Crystal	Symmetry	Method	Calculated direct gap Eg^dir [eV]
LiCaScF6	P-31c, no. 163	hybrid DFT (HSE06)	9.72